Computed values

When the reaction Ru(tmm)(CO)* → Ru(tmm)* + CO* on Ru(10-15) (tmm: trimethylenemethane) is calculated with harmonic transition-state theory on RPBE//rev-vdW-DF2, the log10 of the forward rate constant in s⁻¹ (200 °C) is 10.7, the log10 of the forward rate constant in s⁻¹ (300 °C) is 11.1, the log10 of the forward rate constant in s⁻¹ (400 °C) is 11.4 and the log10 of the backward rate constant in s⁻¹ (300 °C, per site at unit coverages) is 12.9. We ran harmonic transition-state theory on optB88-vdW//rev-vdW-DF2 on the dissociation of MoO((CH₃)₃CN)* into Mo((CH₃)₃CN)* and O* on the Mo(111) surface (remark: the same calculation in rev-vdW-DF2 missed its lab check on barriers) and found that its log10 of the forward rate constant in s⁻¹ (200 °C) is 0.8, its log10 of the forward rate constant in s⁻¹ (300 °C) is 2.9, its log10 of the forward rate constant in s⁻¹ (400 °C) is 4.4 and its log10 of the backward rate constant in s⁻¹ (300 °C, per site at unit coverages) is 8.5.